DFT results

1. CsRu2AsP (Cmcm, #63): BEEF-vdW cell volume per atom 24.6 Å^3/atom
2. Pb5Sn2S7 (P-1, #2): GGA-PBEsol cell volume per atom 25.1 Å^3/atom
3. MoWTe4 (Pmn21): rVV10 cell volume per atom 26.9 Å^3/atom
4. Hg2Zn3S4Se (I-4m2, #119): HSE cell volume per atom 22.9 Å^3/atom
5. TiNb2Mo3 (P4/mmm, #123): PET-OMat-S (machine-learned potential) cell volume per atom 16.6 Å^3/atom
6. NbAg (Pm-3m, #221): r2SCAN-L cell volume per atom 18.0 Å^3/atom
7. TaAsSe (Immm, #71): r²SCAN cell volume per atom 18.9 Å^3/atom
8. Cu2SnS2Se (Cmc21, #36): GGA-PBEsol cell volume per atom 20.5 Å^3/atom
9. NaLi3B4C4 (P-6m2, #187): r²SCAN cell volume per atom 8.2 Å^3/atom
10. Sc3Rh2Al (P4/mmm, #123): MACE-MPA-0 (machine-learned potential) cell volume per atom 17.7 Å^3/atom
11. SnGe4Se4Te (R3m, #160): GGA-PBEsol cell volume per atom 23.6 Å^3/atom
12. YPt5AlGa (Fmm2, #42): r²SCAN cell volume per atom 15.9 Å^3/atom